Computed values

Formula & Case & Theory & Remark & W 4f7/2 binding energy (referenced to the Fermi level, calibrated to one measured line) [eV] & W 4f7/2 CLS relative to the substrate component [eV] & W 4f7/2 initial-state shift vs. the substrate line [eV] & Final-state relaxation term in BE(W 4f7/2) − BE(substrate W 4f7/2) [eV] \\
\hline
adsorbate-free W(110) & surface W atom (bonded to H and 10 W; 0.1 Å below the adsorbate-free surface's top heavy atom) beside the adsorbed product of the step Ta(NMe2)5 → Ta(NMe2)4* + NMe2*, coverage 0.88 × 10¹⁴ cm⁻² & r2SCAN ΔSCF on r2SCAN+rVV10 geometries & its lab check passed, but had no case like this; the product may have lower forms & 31.02 & -0.37 & -0.22 & -0.15 \\